Task: estimate the scalar-relativistic r2SCAN result for the Be–Cu pair (neutral atoms, isolated) (lowest electronic state found, head-on collision, vs. center-of-mass energy) (remark: not checked against measurements).
Answer: closest-approach distance at 1 eV 1.438 Å, closest-approach distance at 3 eV 1.326 Å, closest-approach distance at 10 eV 1.118 Å, closest-approach distance at 30 eV 0.891 Å, closest-approach distance at 100 eV 0.664 Å and closest-approach distance at 300 eV 0.4733 Å

Q: What does HSE06 on r2SCAN geometries give for an O atom (neighbours Zn at 1.89 Å (which has 4 O), Ga at 1.93 Å (3 O), Zn at 2.10 Å (4 O), Zn at 2.11 Å (5 O); 3.66 Å from the defect) at an O vacancy holding one H (charge 0; as H on metal; the missing O was bonded to 2 Ga and 1 Zn; nearest metals Ga at 1.8 Å, Zn at 2.0 Å, Ga at 2.4 Å, Zn at 2.5 Å and Zn at 3.1 Å) in amorphous In-Ga-Zn oxide (In:Ga:Zn = 1:3:6) (remark: not checked against measurements; a learned potential made the glass; it may ionize in a larger cell; this form is never the stable one in HSE06)?
A: The Fermi contact coupling A_iso of ¹⁷O is -54.3 MHz, the smallest-magnitude principal value of the ¹⁷O hyperfine tensor is -41.9 MHz, the ¹⁷O hyperfine principal value (intermediate in magnitude) is -42.1 MHz and the largest-magnitude principal value of the ¹⁷O hyperfine tensor is -79.0 MHz.

Q: What does r²SCAN give for an In atom (bonded to 6 O; 3.85 Å from the defect) at interstitial H (charge -1; as H on metal; nearest metals In at 1.7 Å, Zn at 3.2 Å, Ga at 3.4 Å, Ga at 3.7 Å and Zn at 3.8 Å) in amorphous InGaZnO4 with a low mass density of 4.75 g cm⁻³ (remark: not checked against measurements; a learned potential made the glass; usually not the lowest form at this charge; without the cell's charged background, about 0.2 eV higher per unit of positive charge; with the core hole its sign may differ)?
A: The In 1s XPS binding energy shift (initial-state approximation) referenced to the mean of all In sites in the defect-free film is -0.12 eV and the initial-state In 1s core-level binding energy shift relative to the same atom in the defect-free structure is 0.01 eV.

Q: What does r²SCAN give for the hcp Ru(0001) / 45.6 O atoms per nm² / hcp Ru(0001) junction (listed from the bottom up, close-packed rows parallel) (remark: this method missed its lab check; an idealized interface; the parted faces rebuild; a lower structure may exist)?
A: The W_sep,min is 0.72 J/m2.

Task: estimate the r²SCAN result for P diffusing interstitially in CuAl2 (I4/mcm, #140) (remark: not checked against measurements).
Answer: migration barrier for 3D diffusion without ZPE correction 1.56 eV and activation barrier for 3D migration including zero-point vibrational energy 1.54 eV

Q: What does HSE06 give for CrB-type ScSi (remark: not checked against measurements)?
A: The G/A (ballistic) across (001) is 0.822 ×10¹⁵ S/m², the G/A (ballistic) across (100) is 0.262 ×10¹⁵ S/m², the G/A (ballistic) across (010) is 0.326 ×10¹⁵ S/m², the G/A (ballistic) across (110) is 0.279 ×10¹⁵ S/m², the G/A (ballistic) across (101) is 0.632 ×10¹⁵ S/m² and the G/A (ballistic) across (011) is 0.775 ×10¹⁵ S/m².

Q: What does LAK on r2SCAN geometries give for an O atom (bonded to 1 In, 2 Ga and 1 Zn; 2.76 Å from the defect) at an O vacancy (charge 0; the missing O was bonded to 1 Ga and 3 Zn; nearest metals Zn at 1.5 Å, Ga at 1.6 Å, Zn at 2.2 Å, Zn at 2.6 Å and Zn at 2.8 Å) in amorphous In-Ga-Zn oxide (In:Ga:Zn = 1:1:4) (remark: such values missed their lab check; a learned potential made the glass; includes a lasting rearrangement of the glass)?
A: The ¹⁷O NMR quadrupolar coupling parameter C_Q is -0.95 MHz.

Q: What does r²SCAN give for Fe_Ga + H near the interface of amorphous Al2O3 on amorphous InGaZnO4 (2.3 Å into the a-InGaZnO4 from interface 1) (remark: one site in one model; not checked against measurements)?
A: The passivation reaction energy at the midgap Fermi level of amorphous InGaZnO4, chemical potential set by H2 molecules (negative if exothermic) is -1.88 eV.